Computed values

free-standing Hf0.5Zr0.5O2 slab (parent phase: monoclinic P21/c, orientation: (001), cation layers: 6), Hf and Zr in alternate planes, 2×1 cell, bare, doped with 1 Si for Hf per 53 Å² cell, dopants in the middle layers
functional: LDA on r2SCAN+rVV10 geometries
remark: not checked against measurements; its sign can depend on which middle layer the dopants took
vacuum-level shift on doping at the face where the level was initially higher minus that at the face where it was initially lower: -0.04 eV

substrate-free Hf0.5Zr0.5O2 film with a thickness of 6 cation layers, cut parallel to the (001) plane of the polar Pca21 crystal, polar axis c, Hf and Zr in alternate planes, 1×2 cell, with 2 × (OH⁻ added on the positive face and H⁺ added on the negative face), doped with 1 Ta for Hf and 1 N for O per 53 Å² cell, dopants in the middle layers
functional: LDA on r2SCAN+rVV10 geometries
remark: not checked against measurements; sensitive to the arrangement of H; its sign can depend on which middle layer the dopants took
change in E_vac(positive polar face) − E_vac(negative polar face) due to doping: -0.05 eV

substrate-free Hf0.5Zr0.5O2 film with a thickness of 6 cation layers, cut parallel to the (100) plane of the polar Pca21 crystal, polar axis c, Hf and Zr in alternate planes, 1×2 cell, bare, doped with 1 La for Hf and 1 F for O per 51 Å² cell, dopants in the middle layers
functional: r2SCAN+rVV10
remark: not checked against measurements; its sign can depend on which middle layer the dopants took
vacuum-level shift on doping at the face where the level was initially higher minus that at the face where it was initially lower: -0.35 eV

unsupported (101) nanosheet comprising 6 cationic layers of t-ZrO2 (P42/nmc), indexed on a 3.6 × 3.6 × 5.2 Å cell, with 2 H2O taken up on each face, doped with 1 Ti for Zr per 45 Å² cell, dopants in the second cation layer
functional: PBEsol on r2SCAN+rVV10 geometries
remark: not checked against measurements; sensitive to the arrangement of H
vacuum-level step change ΔΔE_vac (doped minus undoped, dopant side minus opposite side): 0.17 eV